Computed values

Crystal & Space group & Functional & Enthalpy of formation [eV/atom] & measured \\
\hline
monoclinic GaCl$_{4}$ (gallium chloride) & C2/m & r2SCAN+rVV10 & -1.13 & - \\
tetragonal Y$_{4}$PSe$_{3}$ & I4/mmm & DFT (r2SCAN) & -2.03 & - \\
monoclinic Ba$_{3}$Ir$_{2}$Sn$_{4}$ intermetallic & C2/m & DFT (r2SCAN) & -0.60 & - \\
PdHf3S6 & R-3 & DFT (r2SCAN) & -1.57 & - \\
cubic La$_{2}$Pu$_{2}$O$_{7}$ (lanthanum plutonium oxide) & Fd$\bar{3}$m & DFT (r2SCAN) & -3.61 & - \\
monoclinic Sr$_{3}$Zn$_{2}$Bi$_{4}$ intermetallic & C2/m & r2SCAN+rVV10 & -0.64 & - \\
hexagonal Tl$_{2}$Nb$_{3}$TeS$_{6}$ & P$\bar{6}$2m & DFT (r2SCAN) & -1.01 & - \\
monoclinic Ba$_{24}$Sr$_{5}$ intermetallic & Cm & DFT (r2SCAN) & 0.04 & - \\
orthorhombic MgZrInGa intermetallic & Pmmm & DFT (r2SCAN) & -0.40 & - \\
orthorhombic Sc$_{3}$Ni intermetallic & Immm & DFT (r2SCAN) & -0.20 & - \\
trigonal Fe$_{2}$Rh$_{3}$ intermetallic & P$\bar{3}$m1 & DFT (r2SCAN) & -0.06 & - \\
tetragonal Sr$_{2}$Pd$_{4}$CuSi$_{3}$ (strontium palladium copper silicide) & P$\bar{4}$m2 & DFT (r2SCAN) & -0.67 & - \\
trigonal NaTl$_{3}$Mn$_{2}$Br$_{9}$ (sodium thallium manganese bromide) & P$\bar{3}$m1 & r2SCAN+U+rVV10 & -1.08 & - \\
orthorhombic Y$_{2}$PtZn$_{3}$ intermetallic & Pmm2 & DFT (r2SCAN) & -0.71 & - \\
tetragonal Na$_{2}$PbCdTe$_{4}$ (sodium lead cadmium telluride) & I$\bar{4}$ & r2SCAN+rVV10 & -0.53 & - \\
orthorhombic Ti$_{3}$Pd$_{2}$Si$_{3}$ (titanium palladium silicide) & Cmcm & DFT (r2SCAN) & -0.78 & - \\
rhombohedral Sc$_{2}$PdZn$_{16}$ intermetallic & R3m & DFT (r2SCAN) & -0.26 & - \\
cubic SrLa$_{6}$Te$_{8}$ (strontium lanthanum telluride) & Fm$\bar{3}$m & r2SCAN+rVV10 & -1.87 & - \\
tetragonal PrFeGe$_{3}$ (praseodymium iron germanide) & I4mm & DFT (r2SCAN) & -0.40 & - \\
ZnV2O6 & P-1 & DFT (r2SCAN) & -2.33 & - \\
cubic Fr$_{2}$TlRhF$_{6}$ (francium thallium rhodium fluoride) & Fm$\bar{3}$m & DFT (r2SCAN) & -2.39 & - \\
hexagonal Er$_{3}$NiGaS$_{7}$ (erbium nickel gallium sulfide) & P6$_{3}$ & DFT (r2SCAN) & -1.75 & - \\
orthorhombic Na$_{2}$FeS$_{2}$ (sodium iron sulfide) & Ibam & DFT (r2SCAN) & -1.06 & - \\
monoclinic La$_{4}$GeTe$_{2}$Se & P2/m & r2SCAN+rVV10 & -1.81 & - \\
triclinic C$_{11}$H$_{18}$Cl$_{2}$N$_{4}$OPdS & P$\bar{1}$ & r2SCAN+rVV10 & -0.18 & - \\
orthorhombic Mg$_{2}$FeRuGe$_{2}$ (magnesium iron ruthenium germanide) & Ibam & DFT (r2SCAN) & -0.25 & - \\
hexagonal SrNi$_{3}$Si$_{2}$ (strontium nickel silicide) & P6$_{3}$/mmc & DFT (r2SCAN) & -0.55 & - \\
NaMg3(HAsO4)2(AsO4) & C2/c & DFT (r2SCAN) & -1.96 & - \\
RhF3 & R-3c & DFT (r2SCAN) & -1.81 & formation enthalpy -143.6 kcal/mol, or -1.557 eV/atom (298 K) \\
monoclinic ScTi$_{2}$NbN$_{4}$ (scandium titanium niobium nitride) & P2/m & DFT (r2SCAN) & -1.81 & - \\
La2MgCu & P4/mmm & DFT (r2SCAN) & -0.11 & - \\
tetragonal Sr$_{2}$SeS & P4/nmm & r2SCAN+rVV10 & -2.43 & - \\